Al2CuZr (C2/m, No. 12), Ta incorporated on the Zr sublattice (16-fold site), site fraction 1/9 by AM05 (remark: doubtful: it includes the strain energy of another functional's geometry) → ΔE_sub 0.85 eV
Ni3Se4O10Cl2 (C2/m) by mBEEF (remark: not the ground state) → calculated width of the largest electronic gap close to E_F 2.398 eV, calculated energy of the lowest unoccupied state relative to the highest occupied state 2.398 eV
FeCa2O3Br (P4/nmm, No. 129), 2D sheet, 2L by HISS (remark: not the ground state) → maximum local spin moment 4.091 Bohr magnetons
Nb3S4 (P6_3/m, No. 176), B incorporated on the S sublattice (6-fold site), site fraction 1/16 by GGA-PBEsol → ΔE_sub 2.15 eV
thortveitite-type scandium pyrogermanate (C2/m, No. 12), Ag incorporated on the Ge sublattice, site fraction 1/6 by r2SCAN+D3(BJ) → ΔE_sub 7.70 eV
GaCuZr (F-43m, No. 216), neutral Zr-on-Ga antisite, supercell of 48 atoms by GGA-PBEsol → density of states within about 0.4 eV of the Fermi energy 0.317 states/eV per atom
TaZrC2 (Pmmn, No. 59) by mBEEF → atomic volume 11.8 A^3/atom
FeSc2S4 (I4_1/amd, No. 141) by rMS-RPBEl → density of states within about 0.4 eV of the Fermi energy 0.388 states/eV per atom, degree of spin polarisation around E_F -97.48 %, maximum local spin moment 3.341 Bohr magnetons
TiAl7 (C2/m), Nb substituting for Ti, 1 in 9 by MVS (remark: doubtful) → density of states within about 0.4 eV of the Fermi energy 0.438 states/eV per atom
hexagonal Gd2O3 (P-3m1), (0001) surface, 11.7 Å film by GGA-PBEsol → magnetic moment per atom 2.80 μB per atom
Co2TiSe3 (P2_1/m, No. 11), 2D sheet, 1-layer by HSE → maximum local spin moment 2.131 Bohr magnetons
Al2OSe2 (Imm2, No. 44) by HSE → atomic volume 23.4 A^3/atom
In5Ge (Cmmm, No. 65), (010) facet, 8.2 Å slab by HSE03 → density of states within about 0.2 eV of the Fermi energy 0.419 states/eV per atom
Mn2Pt3Co4 (C2/m, No. 12) by HSE (remark: doubtful: it includes the strain energy of another functional's geometry) → E_f -0.29 eV/atom
Li3In2 (R-3m), (10-11) surface, 3.9 Å film by PET-OMat-S (machine-learned potential) → surface formation energy 0.67 J m-2
VRb2Cl4Br2 (I4/mmm, No. 139) by r2SCAN+D3(BJ)-ATM → atomic volume 28.0 A^3/atom